Simulation summary

Calculations on (001)-oriented polar orthorhombic Hf0.5Zr0.5O2 (space group Pca2_1) between short-circuited titanium-terminated TiN(111) electrodes (8 cation planes thick, ordered alloy, rock-salt TiN strained to fit the film, single domain, polarization counted from cubic fluorite, with Si in place of all the outermost cations at its top interface, polarized toward the top interface) with PBEsol on r²SCAN+rVV10 geometries (remark: not checked against measurements; an interface reacted) yield an out-of-plane E-field in the film (negative if depolarizing) of -2.2 MV/cm.
Calculations on (0001)-oriented wurtzite-type ZnO between Re(0001) electrodes at zero bias (8 cation planes thick, hcp Re strained to fit the film, single domain) with LDA on r²SCAN+rVV10 geometries (remark: not checked against measurements; an interface reacted; a band edge is near the Fermi level in r2SCAN+rVV10, so carriers may spill into the film) yield an out-of-plane E-field in the film (negative if depolarizing) of 3.8 MV/cm.
With PBEsol on r²SCAN+rVV10 geometries, we obtain for a shorted capacitor of polar (Pca21) Hf0.5Zr0.5O2 (001) between W(110) electrodes (8 cation planes thick, ordered alloy, bcc W strained to fit the film, single domain, polarization counted from cubic fluorite, with Sn in place of all the outermost cations at its top interface, polarized toward the top interface) (remark: not checked against measurements; an interface reacted) an out-of-plane E-field in the film (negative if depolarizing) of 3.6 MV/cm.
Calculations on a shorted capacitor of polar (Pca21) Hf0.5Zr0.5O2 (001) between Mo(110) electrodes (8 cation planes thick, ordered alloy, bcc Mo strained to fit the film, abrupt single-domain model, polarization counted from cubic fluorite, with Sc in place of all the outermost cations and 1/2 O removed for each outermost cation at its top interface, polarized toward the top interface) with RPBE on r²SCAN+rVV10 geometries (remark: not checked against measurements; the film became distorted at an interface) yield an out-of-plane E-field in the film (negative if depolarizing) of -3.5 MV/cm.
With LDA on r²SCAN+rVV10 geometries, we obtain for a slab of Pca2_1 Hf0.5Zr0.5O2(001) in contact on both sides with the Si face of short-circuited CoSi2(001) electrodes (8 cation planes thick, ordered alloy, fluorite-type CoSi2 strained to fit the film, abrupt single-domain model, polarization counted from cubic fluorite, with 1/2 F added for each outermost cation at its top interface, polarized away from the top interface) (remark: not checked against measurements; the electrode is strained by up to 5.1%; an electrode reconstructed) an out-of-plane E-field in the film (negative if depolarizing) of 0.3 MV/cm.
Calculations on (001)-oriented polar orthorhombic ZrO2 (space group Pca2_1) between short-circuited titanium-terminated TiN(111) electrodes (8 cation planes thick, rock-salt TiN strained to fit the film, abrupt single-domain model, polarization counted from cubic fluorite, with 1/2 O added and 1/2 H added for each outermost cation at its top interface, polarized toward the top interface) with r²SCAN+rVV10 (remark: not checked against measurements) yield an out-of-plane E-field in the film (negative if depolarizing) of -1.1 MV/cm.
With LDA on r²SCAN+rVV10 geometries, we obtain for polar o-phase (Pca21) Hf0.5Zr0.5O2(001) with RuAl(110) top and bottom contacts shorted together (8 cation planes thick, ordered alloy, CsCl-type RuAl strained to the film, abrupt single-domain model, polarization referenced to cubic fluorite, 1/2 H added per outermost cation at the top interface, P pointing toward the top interface) (remark: not checked against measurements) an out-of-plane E-field in the film (negative if depolarizing) of 1.6 MV/cm.
Calculations on an MFM capacitor at V = 0 (film: Pca21 Hf0.5Zr0.5O2 (001), both electrodes: Cu (111)) (tFE = 8 cation layers, ordered alloy, Cu (FCC) strained to match the FE, single domain, abrupt metal/FE interfaces, P = 0 for cubic fluorite) with RPBE on r²SCAN+rVV10 geometries (remark: not checked against measurements) yield an out-of-plane E-field in the film (negative if depolarizing) of 4.8 MV/cm.